Calculated properties

compound	symmetry	system	functional	computed min. direct gap [eV]	experiment
thallium gallium selenide (TlGaSe2)	I4/mcm, no. 140	(100) surface plane, 11.9 Å thick layer	GW (G0W0 from PBE)	1.631	-
Cs3H2F	I4/mmm, no. 139	(100) surface plane, 4.3 Å thick layer	hybrid DFT (HSE06)	3.278	-
silver chloride (AgCl)	P42/mnm, no. 136	(100) surface plane, 10.6 Å thick layer	PBEsol+D3(BJ)	1.238	bulk AgCl (phase not stated): smallest direct gap = 5.46 eV (4.2 K, exciton peak plus binding energy, optical absorption)
titanium niobium oxide (TiNbO4)	I41md, no. 109	(110) surface plane, 9.4 Å thick layer	hybrid DFT (HSE06)	1.156	-
Li2HgSiSe4	I-42m	-	DFT (LDA)	1.284	-
mercury zinc oxide (HgZnO2)	R-3m, no. 166	(11-20) surface plane, 6.4 Å thick layer	DFT (PBEsol)	1.994	-
Cd2ZnBe3Se3Te3	P31m, no. 157	(10-10) surface plane, 6.1 Å thick layer	sX-LDA	2.639	-
InGa2Te3	C2/m	-	OFR2	1.143	-
CaRa2SeO6	Fm-3m, no. 225	(110) surface plane, 5.9 Å thick layer	hybrid DFT (HSE06)	2.881	-
B2 KF	-	(110) surface plane, 6.7 Å thick layer	hybrid DFT (HSE06)	6.218	bulk KF (Fm-3m): band gap = 11.0 eV
RbCsSb2S4	C2, no. 5	(100) surface plane, 15.8 Å thick layer	DFT (r2SCAN)	2.192	-
K2SCl4Br2	I4/m, no. 87	(101) surface plane, 11.3 Å thick layer	PBEsol+D3(BJ)	2.107	-